- M-phase (P21/c) HfO2 (-101) film with 8 layers of metal ions and vacuum on both sides, ε_∥ = +3% (biaxial), no surface passivation: HSE06 on r2SCAN+rVV10 geometries (remark: this method missed its lab check; the k-mesh can miss a band edge) ionisation energy (from the bulk band edge, mean of both faces) 7.22 eV